Computed values

## Ti3V2C5 (C2/m)
DFT-PBEsol results
atomic volume: 9 Å3/atom

## Ag4Au4Sn (Imm2)
HSE12s results
N(E) within ~0.4 eV of E_F: 0.229 states/eV per atom
mixing enthalpy with respect to I4/mmm Au₈Sn and I4/mmm Ag₈Sn: -45.21 meV per atom

## ZrTaNb₄N₆ (P3m1, trigonal), substitutional Sb impurity at the Nb site (Sb_{Nb}) (site 4 of 4), substituted fraction x = 1/16
DFT (r2SCAN) results
cell length a: 3.010 Å
c-axis length: 16.82 Å
average of the 6 shortest interatomic distances from the doping site: 2.361 Å
ΔV/V (per-atom volumes): 1.379 %

## Al7P5As2 (R3m), Ge substituting for As (site 1 of 2), 1 in 8
r2SCAN+D3(BJ) results
substitution energy E_sub: 2.1 eV

## In₅N₃P₂ (Cm, monoclinic), substitutional Hg impurity at the In site (Hg_{In}) (site 3 of 5), substituted fraction x = 1/15
hybrid DFT (HSE06) results
substitution energy E_sub: 1.2 eV

## W2STe3 (Pm), sheet, 1 layer
rev-vdW-DF2 results
remark: doubtful
work function Φ: 5.1 eV

## LiNbO3 (Pm), P substituting for O (2-fold site), 1 in 18
AM05 results
total spin moment m_s of the cell: 1 Bohr magnetons
maximum site-projected spin moment: 0.661 Bohr magnetons

## (010) Pu₂Pt surface (Pnma, orthorhombic), d_slab = 8.2 Å
optPBE-vdW results
work function Φ: 3.1 eV

## Cs₃GaAs₂ (C2/c, monoclinic)
DFT-PBEsol results
formation enthalpy: -0.4 eV per atom

## Fe₁₄CoPt (Pm3̄m, cubic), neutral Pt antisite on the Fe site (Pt_{Fe}) (site 3 of 3), periodic cell with 32 atoms
DFT (r2SCAN) results
average nearest-neighbor outward relaxation at the defect site: 0.056 Å
largest displacement of a host atom: 0.056 Å

## (110) Nb₂VMo surface (Fm3̄m, cubic), d_slab = 4.5 Å
GAM results
work function Φ: 4.3 eV

## (101) La₃V₂N₆ surface (I4/mmm, tetragonal), d_slab = 7.6 Å
DFT-PBEsol results
N(E) within ~0.2 eV of E_F: 0.311 states/eV per atom

## Hf₂Ta₂NbC₅ (I4/mmm, tetragonal)
PBEsol+DMFT results
computed E_g: 0.0 eV

## Cr₄CoGaS₈ (F4̄3m, cubic), substitutional P impurity at the S site (P_{S}) (next to 1 Co and 3 Cr), substituted fraction x = 1/32
PBEsol+DMFT results
largest local d moment surviving at long times in the paramagnet: 3.262 Bohr magnetons
maximum short-time (τ = 0) d-shell moment: 3.462 Bohr magnetons

## MnPt4PdAs (P4/mmm), Mo substituting for Mn, 1 in 4
DFT (r2SCAN) results
N(E) within ~0.4 eV of E_F: 0.377 states/eV per atom
spin polarization P close to the Fermi level: 19.27 %
total spin moment m_s of the cell: 15.41 Bohr magnetons
maximum site-projected spin moment: 4.357 Bohr magnetons

## CaHgSn, (101̄0)-oriented slab, thickness of about 8 Å, with substitution of the outermost Hg by Cd
DFT-PBEsol results
work function Φ: 4.1 eV

## CdGeP₂ chalcopyrite, substitutional Au impurity at the Ge site (Au_{Ge}), substituted fraction x = 1/10
BLYP results
remark: doubtful: it includes the strain energy of another functional's geometry
substitution energy E_sub: 1.6 eV

## Ga₆N₃P₂As (Pm, monoclinic), substitutional Zn impurity at the Ga site (Zn_{Ga}) (site 4 of 6), substituted fraction x = 1/12
PET-OMat-S (machine-learned potential) results
substitution energy E_sub: 0.6 eV

## RbAmCO₅ (P6₃/mmc, hexagonal), neutral vacancy on the C sublattice (V_{C}), periodic cell with 48 atoms
DFT (r2SCAN) results
total spin moment m_s of the cell: 20 Bohr magnetons
maximum site-projected spin moment: 4.289 Bohr magnetons

## LaLuTa₂O₈ (P2, monoclinic), substitutional W impurity at the Ta site (W_{Ta}) (site 2 of 2), substituted fraction x = 1/4
MS0 results
total spin moment m_s of the cell: 1 Bohr magnetons
maximum site-projected spin moment: 0.683 Bohr magnetons

## (100) LaBi₃ surface (I4/mmm, tetragonal), d_slab = 7.1 Å
hybrid DFT (HSE06) results
remark: doubtful
N(E) within ~0.2 eV of E_F: 0.448 states/eV per atom

## ε-Ti2N (P42/mnm), (101) surface, 7.7 Å film
hybrid DFT (HSE06) results
computed E_g: 0.0 eV

## (112̄0) Ru₂Ir₂Co surface (R3m, rhombohedral), d_slab = 5.3 Å
DFT-PBEsol results
N(E) within ~0.2 eV of E_F: 1.349 states/eV per atom
spin polarization P close to the Fermi level: -8.74 %
maximum site-projected spin moment: 1.640 Bohr magnetons

## Ca6SnSiO2 (Fm-3m)
DFT (r2SCAN) results
mixing enthalpy with respect to Imma Ca₃SiO and Imma Ca₃SnO: 6.834 meV per atom

## (010) CsRbO₂Cl surface (Cm, monoclinic), d_slab = 9.7 Å
DFT-PBEsol results
work function Φ: 4.0 eV

## Rh₄Pd, (001)-oriented slab, slab thickness ca. 14 Å, Miller indices {110} in the underlying cubic lattice, Co substitution at the outermost Rh positions
DFT (r2SCAN) results
net magnetic moment μ: 0.8 μB per atom

## (100) FeCoPt surface (I4mm, tetragonal), d_slab = 5.3 Å
DFT (r2SCAN) results
N(E) within ~0.2 eV of E_F: 0.653 states/eV per atom
spin polarization P close to the Fermi level: -56.04 %
maximum site-projected spin moment: 3.126 Bohr magnetons

## Bi₂InSbSTe₅ (Pm, monoclinic)
PBEsol+D3(BJ) results
remark: doubtful: it includes the strain energy of another functional's geometry
mixing enthalpy with respect to P2/m Bi₂Sb₂STe₅ and P2/m Bi₂In₂STe₅: -1.483 meV per atom

## (001) trirutile MgBi₂O₆ surface, d_slab = 19.6 Å
MVS results
EA: 6.0 eV

## (101̄0) SmAgPb surface (P6₃mc, hexagonal), d_slab = 4.2 Å
DFT-PBEsol results
work function Φ: 4.0 eV

## Sn2SiGeS4Se4 (P1)
BEEF-vdW results
electron effective mass: 0.55 m_e

## Mg3N2 (Ia-3), Se substituting for N (site 1 of 2), 1 in 16
rev-vdW-DF2 results
remark: doubtful: it includes the strain energy of another functional's geometry
substitution energy E_sub: 1.7 eV